Simulation summary

Task: estimate the r²SCAN+D3(BJ) result for a neutral Mg vacancy in MgSe2 (space group Pnnm) (24-atom cell).
Answer: computed widest gap in the density of states around E_F 1.389 eV and computed E_gap (HOMO-LUMO) 0.000 eV